Calculated properties

We ran DFT (PBEsol) on tetragonal ordered ZnS0.5Se0.5 (P-4m2, no. 115) and found that its lowest optical phonon at the zone centre (negative if imaginary) is 69.52 cm⁻¹.

When a sheet of Mo3S5Te is calculated with DFT (PBEsol), the electron effective mass is 0.72 m_e.

When α-NaAlO2 (R-3m) (on the lattice of CuAlO2) is calculated with DFT (PBE), the lowest optical phonon at the zone centre (negative if imaginary) is -241.0 cm⁻¹ and the mean electronic relative permittivity is 3.235.

We ran PBE+D3(BJ) on rhombohedral ScSbSTe2 (R3m, no. 160) (remark: without LO-TO splitting) and found that its highest zone-center phonon is 267 cm-1.

When KLiTa2O6 (Pmm2) is calculated with SevenNet-0 (machine-learned potential), the formation energy is -2.69 eV/atom.

We ran GFN1-xTB (tight binding) on tetragonal ordered Sn0.5Ge0.5C3 (P-42m, no. 111) (remark: without LO-TO splitting) and found that its highest zone-center phonon is 1014 cm-1.

We ran PET-OMat-S (machine-learned potential) on rhombohedral CoAl3 (R-3m, no. 166) and found that its volume is 14.4 Å³/atom.

When a sheet of InTeI (+3% uniaxial strain along a shortest lattice vector, other dimensions held) is calculated with RPBE, the ionization potential is 6.08 eV.